First-principles data

At the DFT-r2SCAN level, rutile germanium oxide in No. 136 shows a mean surface energy of the equilibrium shape of 1.40 J/m², a share of the equilibrium shape on its main form of face of 27 %, a flatness of the equilibrium shape of 1, an elongation of the equilibrium shape of 1.6, a sphericity of the equilibrium shape of 0.93 and a formation energy of a 5 nm particle of -1.713 eV per atom.
At the DFT-r2SCAN level, Sc$_{4}$BiS$_{2}$ in No. 62 shows a mean surface energy of the equilibrium shape of 0.859 J/m², a share of the equilibrium shape on its main form of face of 37 %, a flatness of the equilibrium shape of 1.16, an elongation of the equilibrium shape of 1.05, a sphericity of the equilibrium shape of 0.92 and a formation energy of a 5 nm particle of -1.303 eV per atom.
At the r²SCAN+rVV10 level, distrontium cerate in No. 55 shows a mean surface energy of the equilibrium shape of 1.10 J/m², a share of the equilibrium shape on its main form of face of 31 %, a flatness of the equilibrium shape of 1.005, an elongation of the equilibrium shape of 1.17, a sphericity of the equilibrium shape of 0.93 and a formation energy of a 5 nm particle of -3.245 eV per atom.
According to r²SCAN+rVV10, Ba$_{2}$Zn$_{3}$Ga$_{5}$ in No. 115 has a mean surface energy of the equilibrium shape of 0.967 J/m², a share of the equilibrium shape on its main form of face of 32 %, a flatness of the equilibrium shape of 1, an elongation of the equilibrium shape of 1, a sphericity of the equilibrium shape of 0.96 and a formation energy of a 5 nm particle of -0.269 eV per atom.